{"compound": "amorphous Si3N4 with 4.3×10¹⁴ cm⁻² NH2 and 4.3×10¹⁴ cm⁻² NH", "system": "reaction Ru(tmm)(CO)3 → Ru(tmm)(CO)2* + CO (Ru(tmm)(CO)3 = tricarbonyl(trimethylenemethane)ruthenium) at a full inhibitor layer of HCOOH (bound by HCOOH + NH2* → CHO2* + NH3; 4.3 per nm²), 1.16 nm² periodic slab, gas held at 10 Pa", "method": "transition-state theory on ωB97M-V//r²SCAN+rVV10", "remark": "not checked against measurements; an unconfirmed saddle; its edge-sharing tetrahedra may be unusually reactive; one patch of a glass that a learned potential made; the slab has a lower form; with estimated vibrations", "log10 of the net rate per site in s⁻¹, ignoring competing reactions (150 °C)": -12.5, "log10 of the net rate per site in s⁻¹, ignoring competing reactions (250 °C)": -10.2, "log10 of the net rate per site in s⁻¹, ignoring competing reactions (350 °C)": -8.6}
{"compound": "bare Mo(110)", "system": "reaction Ta(NMe2)5 → TaC8H24N4* + C2H6N* (Ta(NMe2)5 = pentakis(dimethylamido)tantalum), 1.12 nm² cell, gas at 10 Pa", "method": "transition-state theory on rev-vdW-DF2//r²SCAN+rVV10", "remark": "this method missed its lab check on sticking probabilities; the adsorbed molecule has a nearly broken bond; the saddle may be that of another motion; with estimated vibrations", "log10 of the net rate per site in s⁻¹, ignoring competing reactions (150 °C)": 0.6, "log10 of the net rate per site in s⁻¹, ignoring competing reactions (250 °C)": 3.0, "log10 of the net rate per site in s⁻¹, ignoring competing reactions (350 °C)": 3.7, "log10 of the net rate per site in s⁻¹, ignoring competing reactions (450 °C)": 2.9}
{"compound": "methylated amorphous SiO2 (a model of SiOCH), with 2.8 Si-CH3 and 1.4 OH per nm²", "system": "reaction O-[C3H9Si]* + Ru(acac)2(CO)2 → O-Ru(acac)(CO)2* + [C3H9Si]acac (Ru(acac)2(CO)2 = bis(acetylacetonato)dicarbonylruthenium) at a full inhibitor layer of (dimethylamino)trimethylsilane (bound by SiMe3(NMe2) + H* → SiC3H9* + C2H7N; 0.7 per nm²), 1.45 nm² cell, gas at 10 Pa", "method": "transition-state theory on rev-vdW-DF2//r²SCAN+rVV10", "remark": "not checked against measurements; one patch of a glass that a learned potential made; the slab may have a lower form; with estimated vibrations", "log10 of the net rate per site in s⁻¹, ignoring competing reactions (150 °C)": -34.5, "log10 of the net rate per site in s⁻¹, ignoring competing reactions (250 °C)": -28.5, "log10 of the net rate per site in s⁻¹, ignoring competing reactions (350 °C)": -24.4}
{"compound": "Cu2O(100) with a bridging OH density of 5.6 nm⁻², as a model of the native oxide on Cu", "system": "reaction Hacac → acac* + H* (by O-H scission; Hacac = acetylacetone (enol)), 1.43 nm² periodic slab, gas held at 10 Pa", "method": "transition-state theory on r²SCAN+rVV10", "remark": "this method missed its lab check on sticking probabilities; the product can fall back, so it assumes a further step that takes 1 s; with estimated vibrations", "log10 of the net rate per site in s⁻¹, ignoring competing reactions (150 °C)": -2.1, "log10 of the net rate per site in s⁻¹, ignoring competing reactions (250 °C)": -4.3, "log10 of the net rate per site in s⁻¹, ignoring competing reactions (350 °C)": -5.8, "log10 of the net rate per site in s⁻¹, ignoring competing reactions (450 °C)": -6.8}
{"compound": "amorphous HfO2 with 6.7 OH per nm²", "system": "reaction [C3H7O]* + HfCp(NMe2)3 → NMe2* + [C3H7O]Hf(C5H5)(NMe2)2 (HfCp(NMe2)3 = (cyclopentadienyl)tris(dimethylamido)hafnium) at a full inhibitor layer of isopropanol (bound by iPrOH + OH* → C3H7O* + H2O; 5.0 per nm²), less one molecule per cell,, 1.19 nm² cell, gas at 10 Pa", "method": "transition-state theory on HSE06-D3(BJ)//r²SCAN+rVV10", "remark": "not checked against measurements; from a constrained structure, not a true saddle; one patch of a glass that a learned potential made; the final products' energy is unknown; with estimated vibrations", "log10 of the net rate per site in s⁻¹, ignoring competing reactions (150 °C)": -51.1, "log10 of the net rate per site in s⁻¹, ignoring competing reactions (250 °C)": -42.7, "log10 of the net rate per site in s⁻¹, ignoring competing reactions (350 °C)": -37.0}
{"compound": "amorphous Si2N2O surface model with NH2, OH and NH groups at respective areal densities of 1.7, 3.4 and 3.4 nm⁻²", "system": "reaction O-H* + MoCl5 → O-MoCl4* + HCl at a full inhibitor layer of (dimethylamino)trimethylsilane (bound by SiMe3(NMe2) + H* → SiC3H9* + C2H7N; 2.5 per nm²), 1.18 nm² periodic slab, gas held at 10 Pa", "method": "transition-state theory on optB88-vdW//r²SCAN+rVV10", "remark": "not checked against measurements; its edge-sharing tetrahedra may be unusually reactive; one patch of a glass that a learned potential made; the slab has a lower form; with estimated vibrations", "log10 of the net rate per site in s⁻¹, ignoring competing reactions (250 °C)": -18.1, "log10 of the net rate per site in s⁻¹, ignoring competing reactions (400 °C)": -14.2, "log10 of the net rate per site in s⁻¹, ignoring competing reactions (550 °C)": -11.6}
{"compound": "bare Ru(0001) slab", "system": "reaction RuO4 → RuO3* + O* at a full inhibitor layer of trimethoxy(propyl)silane (bound by Si(nPr)(OMe)3 → SiC6H15O3* + ½ H2; 1.9 per nm²), less one molecule per cell,, 1.57 nm² periodic slab, gas held at 10 Pa", "method": "transition-state theory on optB88-vdW//r²SCAN+rVV10", "remark": "not checked against measurements; an unconfirmed saddle; its electronic state is in doubt; with estimated vibrations", "log10 of the net rate per site in s⁻¹, ignoring competing reactions (150 °C)": 4.3, "log10 of the net rate per site in s⁻¹, ignoring competing reactions (250 °C)": 4.3, "log10 of the net rate per site in s⁻¹, ignoring competing reactions (350 °C)": 4.2}
{"compound": "Si(100) (2×1) reconstructed surface with every dimer atom capped by one H", "system": "reaction Si-H* + Hf(NMe2)4 → Si-NMe2* + HfH(NMe2)3 (Hf(NMe2)4 = tetrakis(dimethylamido)hafnium) at a full inhibitor layer of butylphosphonic acid (bound by BuPO3H2 + H* → PC4H10O3* + H2; 5.1 per nm²), less one molecule per cell,, 1.18 nm² periodic slab, gas held at 10 Pa", "method": "transition-state theory on HSE06-D3(BJ)//r²SCAN+rVV10", "remark": "not checked against measurements; a structure isn't fully relaxed; a surface atom is drawn up, over an unknown barrier; from a constrained structure, not a true saddle; other bonds change too; the final products' energy is unknown; with estimated vibrations", "log10 of the net rate per site in s⁻¹, ignoring competing reactions (150 °C)": -56.1, "log10 of the net rate per site in s⁻¹, ignoring competing reactions (250 °C)": -46.5, "log10 of the net rate per site in s⁻¹, ignoring competing reactions (350 °C)": -40.0}
{"compound": "AlN(0001) with 3/4 ML NH2 and 1/4 ML NH3 on the top-layer Al atoms", "system": "reaction NH2* + aniline → NHPh* + NH3, 1.00 nm² periodic slab, gas held at 10 Pa", "method": "transition-state theory on optB88-vdW//r²SCAN+rVV10", "remark": "r2SCAN+rVV10 missed its lab check on sticking probabilities; a higher saddle may lie on the way; other bonds change too; the polar slab has an unscreened field; the saddle may be that of another motion", "log10 of the net rate per site in s⁻¹, ignoring competing reactions (150 °C)": -13.6, "log10 of the net rate per site in s⁻¹, ignoring competing reactions (250 °C)": -11.1, "log10 of the net rate per site in s⁻¹, ignoring competing reactions (350 °C)": -9.4, "log10 of the net rate per site in s⁻¹, ignoring competing reactions (450 °C)": -8.2}
{"compound": "bare W(110) slab", "system": "reaction [CH3S]* + Mo(CO)6 → [CH3S]Mo(CO)5* + CO at a full inhibitor layer of methanethiol (bound by MeSH → CH3S* + ½ H2; 8.1 per nm²), 1.48 nm² periodic slab, gas held at 10 Pa", "method": "transition-state theory on rev-vdW-DF2//r²SCAN+rVV10", "remark": "not checked against measurements; a higher saddle may lie on the way; a product has no bond to the surface, and might desorb; from a constrained structure, not a true saddle; with estimated vibrations", "log10 of the net rate per site in s⁻¹, ignoring competing reactions (150 °C)": -35.5, "log10 of the net rate per site in s⁻¹, ignoring competing reactions (250 °C)": -29.2, "log10 of the net rate per site in s⁻¹, ignoring competing reactions (350 °C)": -24.9}
{"compound": "bare Co(0001) slab", "system": "reaction Ru(EtCp)2 → Ru(EtCp)* + EtCp* (Ru(EtCp)2 = bis(ethylcyclopentadienyl)ruthenium), 0.84 nm² periodic slab, gas held at 10 Pa", "method": "transition-state theory on optB88-vdW//r²SCAN+rVV10", "remark": "r2SCAN+rVV10 missed its lab check on sticking probabilities; a higher saddle may lie on the way; a lower, reacted state exists; crowded by its periodic images; the product can fall back, so it assumes a further step that takes 1 s", "log10 of the net rate per site in s⁻¹, ignoring competing reactions (150 °C)": 4.0, "log10 of the net rate per site in s⁻¹, ignoring competing reactions (250 °C)": 3.5, "log10 of the net rate per site in s⁻¹, ignoring competing reactions (350 °C)": 2.7, "log10 of the net rate per site in s⁻¹, ignoring competing reactions (450 °C)": 1.0}
{"compound": "amorphous Ta2O5 with 4.7 OH/nm²", "system": "reaction O-[C3H9Si]* + MoO2Cl2 → O-MoOCl2(O[C3H9Si])* at a full inhibitor layer of (dimethylamino)trimethylsilane (bound by SiMe3(NMe2) + H* → SiC3H9* + C2H7N; 3.9 per nm²), 1.27 nm² periodic slab, gas held at 10 Pa", "method": "transition-state theory on ωB97M-V//r²SCAN+rVV10", "remark": "not checked against measurements; one patch of a glass that a learned potential made; the product can fall back, so it assumes a further step that takes 1 s; the slab has a lower form; with estimated vibrations", "log10 of the net rate per site in s⁻¹, ignoring competing reactions (250 °C)": -19.9, "log10 of the net rate per site in s⁻¹, ignoring competing reactions (400 °C)": -17.4, "log10 of the net rate per site in s⁻¹, ignoring competing reactions (550 °C)": -16.9}
{"compound": "clean (100)-oriented TiN surface", "system": "reaction Ru(EtCp)2 → C14H17Ru* + H* (by C-H scission, on the surface's metal atoms; Ru(EtCp)2 = bis(ethylcyclopentadienyl)ruthenium) at a full inhibitor layer of hexamethyldisilazane (bound by SiMe3(NHSiMe3) → Si2C6H18N* + ½ H2; 1.7 per nm²), less one molecule per cell,, 1.78 nm² periodic slab, gas held at 10 Pa", "method": "transition-state theory on rev-vdW-DF2//r²SCAN+rVV10", "remark": "not checked against measurements; assumes that the H is carried off; from a constrained structure, not a true saddle; its electronic state is in doubt; other bonds change too; with estimated vibrations", "log10 of the net rate per site in s⁻¹, ignoring competing reactions (150 °C)": 0.6, "log10 of the net rate per site in s⁻¹, ignoring competing reactions (250 °C)": 0.2, "log10 of the net rate per site in s⁻¹, ignoring competing reactions (350 °C)": 0.0}
{"compound": "bare Cu(111) slab", "system": "reaction [CHO2]* + HfCp(NMe2)3 → NMe2* + [CHO2]Hf(C5H5)(NMe2)2* (HfCp(NMe2)3 = (cyclopentadienyl)tris(dimethylamido)hafnium) at a full inhibitor layer of HCOOH (bound by HCOOH → CHO2* + ½ H2; 6.7 per nm²), 1.48 nm² periodic slab, gas held at 10 Pa", "method": "transition-state theory on rev-vdW-DF2//r²SCAN+rVV10", "remark": "not checked against measurements; a lower path may exist; a surface atom is drawn up, over an unknown barrier; an unconfirmed saddle; the product can fall back, so it assumes a further step that takes 1 s; with estimated vibrations", "log10 of the net rate per site in s⁻¹, ignoring competing reactions (150 °C)": -15.0, "log10 of the net rate per site in s⁻¹, ignoring competing reactions (250 °C)": -15.1, "log10 of the net rate per site in s⁻¹, ignoring competing reactions (350 °C)": -15.1}
{"compound": "amorphous TiO2 with 4.1 OH/nm²", "system": "reaction [C4H9S]* + MoO2Cl2 → Cl* + [C4H9S]MoO2Cl at a full inhibitor layer of butanethiol (bound by BuSH + OH* → C4H9S* + H2O; 2.7 per nm²), less one molecule per cell,, 1.46 nm² periodic slab, gas held at 10 Pa", "method": "transition-state theory on HSE06-D3(BJ)//r²SCAN+rVV10", "remark": "not checked against measurements; no saddle was found; one patch of a glass that a learned potential made; the adsorbed product is only the whole precursor, with a bridging ligand; the products lie above the transition state; with estimated vibrations", "log10 of the net rate per site in s⁻¹, ignoring competing reactions (250 °C)": 4.1, "log10 of the net rate per site in s⁻¹, ignoring competing reactions (400 °C)": 4.1, "log10 of the net rate per site in s⁻¹, ignoring competing reactions (550 °C)": 4.1}
{"compound": "amorphous Al2O3 with 7.2 OH/nm²", "system": "reaction butanal → C4H7O* + H* (as an enolate), 1.11 nm² periodic slab, gas held at 10 Pa", "method": "transition-state theory on rev-vdW-DF2//r²SCAN+rVV10", "remark": "this method missed its lab check on sticking probabilities; a by-product's leaving isn't counted; includes a surface proton's move; one patch of a glass that a learned potential made; the product can fall back, so it assumes a further step that takes 1 s; the slab has a lower form; with estimated vibrations", "log10 of the net rate per site in s⁻¹, ignoring competing reactions (150 °C)": -14.2, "log10 of the net rate per site in s⁻¹, ignoring competing reactions (250 °C)": -14.3, "log10 of the net rate per site in s⁻¹, ignoring competing reactions (350 °C)": -14.4, "log10 of the net rate per site in s⁻¹, ignoring competing reactions (450 °C)": -14.5}